Relaxed structures from a DFT study of MeOH adsorbed on bare β-Si3N4(10-10)

They can include metastable forms and reference structures, such as a clean host or a free molecule. Learned potentials proposed many of the starting structures, and made any amorphous part.

A slab (CH16N48OSi36), relaxed in r2SCAN+rVV10 with the first 48 atoms held:
102
Lattice="11.5584 0 0 -1.5723 11.451 0 0 0 23" pbc="T T F"
H 10.957 0.417 5
H 8.768 2.325 5
H 6.58 4.234 5
H 4.391 6.143 5
H 2.203 8.051 5
H 0.014 9.96 5
H 4.838 0.961 6.159
H 2.649 2.869 6.159
H 0.461 4.778 6.159
H 9.831 6.686 6.159
H 7.642 8.595 6.159
H 5.454 10.504 6.159
Si 10.872 0.317 6.477
Si 8.683 2.225 6.477
Si 6.495 4.134 6.477
Si 4.306 6.042 6.477
Si 2.118 7.951 6.477
Si -0.071 9.859 6.477
N 5.232 0.477 6.955
N 9.247 0.663 6.975
N 3.044 2.386 6.955
N 7.058 2.571 6.975
N 0.855 4.294 6.955
N 4.87 4.48 6.975
N 10.225 6.203 6.955
N 2.681 6.388 6.975
N 8.037 8.111 6.955
N 0.493 8.297 6.975
N 5.848 10.02 6.955
N 9.863 10.205 6.975
N 0.355 1.511 7.179
N 9.725 3.42 7.179
N 7.536 5.328 7.179
N 5.348 7.237 7.179
N 3.159 9.145 7.179
N 0.971 11.054 7.179
Si 1.998 1.187 7.629
Si -0.191 3.095 7.629
Si 9.18 5.003 7.629
Si 6.991 6.912 7.629
Si 4.803 8.82 7.629
Si 2.614 10.729 7.629
Si 6.138 1.516 7.997
Si 3.95 3.425 7.997
Si 1.761 5.333 7.997
Si -0.427 7.242 7.997
Si 8.943 9.15 7.997
Si 6.754 11.059 7.997
N 7.271 0.603 8.905
N 5.062 2.516 8.908
N 2.896 4.418 8.904
N 0.689 6.333 8.906
N 10.083 8.242 8.906
N 7.872 10.155 8.907
N 7.174 7.095 9.34
N -0.039 3.243 9.361
N 2.765 10.876 9.361
N 1.972 1.137 9.471
N 9.158 4.955 9.464
N 4.774 8.766 9.467
Si 3.468 0.561 10.398
Si 1.2 2.539 10.4
Si 10.643 4.38 10.396
Si 8.356 6.346 10.389
Si 6.27 8.164 10.393
Si 4.005 10.166 10.398
Si 3.027 4.57 10.649
Si 7.377 0.759 10.651
Si 5.209 2.662 10.658
Si 0.843 6.455 10.652
Si 10.181 8.379 10.652
Si 8.01 10.269 10.654
Si 8.07 3.743 10.811
Si 3.725 7.539 10.793
Si -0.677 11.358 10.825
N 6.971 2.475 10.872
N 2.602 6.288 10.87
N 9.773 10.1 10.879
N 9.094 0.485 11.016
N 0.342 8.117 11.016
N 4.72 4.306 11.055
Si 10.156 1.695 11.28
N 9.609 3.251 11.348
N 7.388 5.19 11.331
N 5.246 7.048 11.328
N 3.025 8.99 11.349
Si 1.41 9.322 11.277
N 0.215 1.366 11.358
N 4.274 1.548 11.382
N 2.067 3.479 11.377
N -0.109 5.366 11.383
N 9.236 7.277 11.379
N 7.063 9.171 11.381
N 0.862 10.88 11.354
N 4.873 11.102 11.381
Si 5.757 5.471 11.608
O 5.729 5.361 13.422
H 7.399 6.55 13.62
H 4.867 5.16 13.814
H 5.868 7.365 14.048
C 6.445 6.447 14.135
H 6.577 6.117 15.16

A slab (CH16N48OSi36), relaxed in r2SCAN+rVV10 with the first 48 atoms held:
102
Lattice="11.5584 0 0 -1.5723 11.451 0 0 0 23" pbc="T T F"
H 10.957 0.417 5
H 8.768 2.325 5
H 6.58 4.234 5
H 4.391 6.143 5
H 2.203 8.051 5
H 0.014 9.96 5
H 4.838 0.961 6.159
H 2.649 2.869 6.159
H 0.461 4.778 6.159
H 9.831 6.686 6.159
H 7.642 8.595 6.159
H 5.454 10.504 6.159
Si 10.872 0.317 6.477
Si 8.683 2.225 6.477
Si 6.495 4.134 6.477
Si 4.306 6.042 6.477
Si 2.118 7.951 6.477
Si -0.071 9.859 6.477
N 5.232 0.477 6.955
N 9.247 0.663 6.975
N 3.044 2.386 6.955
N 7.058 2.571 6.975
N 0.855 4.294 6.955
N 4.87 4.48 6.975
N 10.225 6.203 6.955
N 2.681 6.388 6.975
N 8.037 8.111 6.955
N 0.493 8.297 6.975
N 5.848 10.02 6.955
N 9.863 10.205 6.975
N 0.355 1.511 7.179
N 9.725 3.42 7.179
N 7.536 5.328 7.179
N 5.348 7.237 7.179
N 3.159 9.145 7.179
N 0.971 11.054 7.179
Si 1.998 1.187 7.629
Si -0.191 3.095 7.629
Si 9.18 5.003 7.629
Si 6.991 6.912 7.629
Si 4.803 8.82 7.629
Si 2.614 10.729 7.629
Si 6.138 1.516 7.997
Si 3.95 3.425 7.997
Si 1.761 5.333 7.997
Si -0.427 7.242 7.997
Si 8.943 9.15 7.997
Si 6.754 11.059 7.997
N 7.282 0.612 8.902
N 5.07 2.524 8.905
N 2.895 4.421 8.903
N 0.682 6.326 8.902
N 10.071 8.231 8.897
N 7.87 10.15 8.905
N 2.793 10.908 9.345
N -0.036 3.245 9.364
N 7.145 7.065 9.364
N 1.97 1.127 9.475
N 9.158 4.959 9.474
N 4.776 8.771 9.473
Si 3.47 0.53 10.404
Si 1.206 2.536 10.403
Si 10.658 4.387 10.402
Si 8.389 6.366 10.404
Si 6.269 8.203 10.401
Si 3.979 10.17 10.401
Si 7.384 0.755 10.646
Si 5.213 2.643 10.649
Si 3.008 4.584 10.648
Si 0.842 6.487 10.642
Si 10.216 8.397 10.633
Si 8.031 10.28 10.648
Si 8.086 3.735 10.824
Si 3.7 7.573 10.819
Si -0.641 11.364 10.803
N 6.978 2.477 10.871
N 2.601 6.302 10.863
N 9.792 10.113 10.862
N 9.105 0.493 11.008
N 4.726 4.312 11.009
N 0.356 8.137 10.999
Si 10.171 1.698 11.277
Si 5.786 5.521 11.281
N 0.227 1.363 11.358
N 4.265 1.548 11.377
N 9.624 3.256 11.36
N 2.071 3.481 11.38
N 7.406 5.193 11.364
N -0.097 5.384 11.383
N 5.238 7.075 11.357
N 9.266 7.306 11.379
N 3.016 9.016 11.361
N 7.086 9.187 11.383
N 0.875 10.872 11.359
N 4.874 11.102 11.372
Si 1.378 9.287 11.611
O 1.214 9.022 13.408
H -0.431 7.771 13.451
H -0.785 9.474 13.887
H 1.67 9.691 13.939
C -0.09 8.645 14.002
H 0.1 8.412 15.045

A slab (CH16N48OSi36), relaxed in r2SCAN+rVV10 with the first 48 atoms held:
102
Lattice="11.5584 0 0 -1.5723 11.451 0 0 0 23" pbc="T T F"
H 10.957 0.417 5
H 8.768 2.325 5
H 6.58 4.234 5
H 4.391 6.143 5
H 2.203 8.051 5
H 0.014 9.96 5
H 4.838 0.961 6.159
H 2.649 2.869 6.159
H 0.461 4.778 6.159
H 9.831 6.686 6.159
H 7.642 8.595 6.159
H 5.454 10.504 6.159
Si 10.872 0.317 6.477
Si 8.683 2.225 6.477
Si 6.495 4.134 6.477
Si 4.306 6.042 6.477
Si 2.118 7.951 6.477
Si -0.071 9.859 6.477
N 5.232 0.477 6.955
N 9.247 0.663 6.975
N 3.044 2.386 6.955
N 7.058 2.571 6.975
N 0.855 4.294 6.955
N 4.87 4.48 6.975
N 10.225 6.203 6.955
N 2.681 6.388 6.975
N 8.037 8.111 6.955
N 0.493 8.297 6.975
N 5.848 10.02 6.955
N 9.863 10.205 6.975
N 0.355 1.511 7.179
N 9.725 3.42 7.179
N 7.536 5.328 7.179
N 5.348 7.237 7.179
N 3.159 9.145 7.179
N 0.971 11.054 7.179
Si 1.998 1.187 7.629
Si -0.191 3.095 7.629
Si 9.18 5.003 7.629
Si 6.991 6.912 7.629
Si 4.803 8.82 7.629
Si 2.614 10.729 7.629
Si 6.138 1.516 7.997
Si 3.95 3.425 7.997
Si 1.761 5.333 7.997
Si -0.427 7.242 7.997
Si 8.943 9.15 7.997
Si 6.754 11.059 7.997
N 7.266 0.598 8.897
N 5.066 2.516 8.905
N 2.905 4.429 8.902
N 0.693 6.34 8.905
N 10.077 8.238 8.903
N 7.864 10.143 8.901
N -0.012 3.273 9.345
N 7.146 7.062 9.364
N 2.769 10.882 9.364
N 1.971 1.137 9.473
N 9.151 4.944 9.475
N 4.782 8.776 9.474
Si 3.465 0.569 10.401
Si 1.174 2.536 10.402
Si 10.652 4.348 10.404
Si 8.388 6.353 10.403
Si 6.281 8.204 10.402
Si 4.012 10.184 10.404
Si 7.412 0.763 10.633
Si 5.227 2.646 10.648
Si 3.007 4.572 10.646
Si 0.836 6.46 10.65
Si 10.189 8.401 10.648
Si 8.023 10.305 10.642
Si 8.113 3.73 10.802
Si 3.71 7.552 10.824
Si -0.677 11.39 10.82
N 6.988 2.479 10.862
N 2.601 6.294 10.87
N 9.783 10.119 10.863
N 9.11 0.503 10.999
N 4.728 4.31 11.008
N 0.349 8.129 11.009
Si 5.794 5.515 11.277
Si 1.409 9.338 11.281
N 0.211 1.382 11.362
N 4.282 1.553 11.383
N 9.629 3.238 11.359
N 2.069 3.468 11.372
N 7.409 5.18 11.358
N -0.112 5.365 11.377
N 5.247 7.073 11.36
N 9.252 7.298 11.38
N 3.029 9.01 11.364
N 7.084 9.201 11.382
N 0.861 10.892 11.357
N 4.889 11.123 11.379
Si 10.132 1.653 11.611
O 9.965 1.392 13.409
H 8.316 0.148 13.451
H 7.965 1.855 13.874
H 10.42 2.065 13.938
C 8.656 1.024 13.998
H 8.839 0.798 15.044

A slab (CH16N48OSi36), relaxed in r2SCAN+rVV10 with the first 48 atoms held:
102
Lattice="11.5584 0 0 -1.5723 11.451 0 0 0 23" pbc="T T F"
H 10.957 0.417 5
H 8.768 2.325 5
H 6.58 4.234 5
H 4.391 6.143 5
H 2.203 8.051 5
H 0.014 9.96 5
H 4.838 0.961 6.159
H 2.649 2.869 6.159
H 0.461 4.778 6.159
H 9.831 6.686 6.159
H 7.642 8.595 6.159
H 5.454 10.504 6.159
Si 10.872 0.317 6.477
Si 8.683 2.225 6.477
Si 6.495 4.134 6.477
Si 4.306 6.042 6.477
Si 2.118 7.951 6.477
Si -0.071 9.859 6.477
N 5.232 0.477 6.955
N 9.247 0.663 6.975
N 3.044 2.386 6.955
N 7.058 2.571 6.975
N 0.855 4.294 6.955
N 4.87 4.48 6.975
N 10.225 6.203 6.955
N 2.681 6.388 6.975
N 8.037 8.111 6.955
N 0.493 8.297 6.975
N 5.848 10.02 6.955
N 9.863 10.205 6.975
N 0.355 1.511 7.179
N 9.725 3.42 7.179
N 7.536 5.328 7.179
N 5.348 7.237 7.179
N 3.159 9.145 7.179
N 0.971 11.054 7.179
Si 1.998 1.187 7.629
Si -0.191 3.095 7.629
Si 9.18 5.003 7.629
Si 6.991 6.912 7.629
Si 4.803 8.82 7.629
Si 2.614 10.729 7.629
Si 6.138 1.516 7.997
Si 3.95 3.425 7.997
Si 1.761 5.333 7.997
Si -0.427 7.242 7.997
Si 8.943 9.15 7.997
Si 6.754 11.059 7.997
N 7.281 0.612 8.902
N 5.07 2.523 8.905
N 2.895 4.421 8.903
N 0.682 6.326 8.901
N 10.071 8.231 8.897
N 7.87 10.15 8.905
N 2.793 10.908 9.345
N -0.036 3.245 9.364
N 7.145 7.065 9.364
N 1.97 1.128 9.475
N 9.158 4.959 9.474
N 4.775 8.771 9.473
Si 3.47 0.53 10.404
Si 1.206 2.536 10.403
Si 10.658 4.387 10.402
Si 8.388 6.366 10.404
Si 6.269 8.203 10.401
Si 3.978 10.169 10.402
Si 7.384 0.754 10.646
Si 5.213 2.643 10.65
Si 3.008 4.584 10.648
Si 0.841 6.487 10.642
Si 10.216 8.396 10.633
Si 8.031 10.28 10.648
Si 8.086 3.735 10.824
Si 3.7 7.573 10.82
Si -0.641 11.364 10.803
N 6.977 2.477 10.871
N 2.601 6.302 10.863
N 9.792 10.113 10.862
N 9.105 0.493 11.008
N 4.726 4.311 11.009
N 0.356 8.137 10.997
Si 10.171 1.698 11.277
Si 5.786 5.521 11.282
N 0.227 1.363 11.358
N 4.265 1.548 11.377
N 9.624 3.256 11.36
N 2.07 3.482 11.38
N 7.406 5.193 11.364
N -0.098 5.384 11.382
N 5.238 7.075 11.357
N 9.266 7.305 11.379
N 3.015 9.016 11.362
N 7.086 9.187 11.383
N 0.875 10.871 11.36
N 4.874 11.102 11.372
Si 1.378 9.286 11.612
H -0.403 7.72 13.448
O 1.205 9.019 13.408
H -0.814 9.417 13.853
H 1.638 9.702 13.942
C -0.095 8.611 13.99
H 0.086 8.4 15.039
